[r2SCAN] Mg2RhIn3 (Pmma): ⟨V_Bader⟩(Mg) = 7.5 Å³, ⟨V_Bader⟩(Rh) = 25.8 Å³, ⟨V_Bader⟩(In) = 28.5 Å³
[r²SCAN+rVV10] C18H4F4N4S4 (P-1): mean net atomic charge of C from Bader analysis = 0.34 e, mean net atomic charge of H from Bader analysis = 0.13 e, mean net atomic charge of N from Bader analysis = -1.27 e, mean net atomic charge of S from Bader analysis = 0.29 e, mean net atomic charge of F from Bader analysis = -0.68 e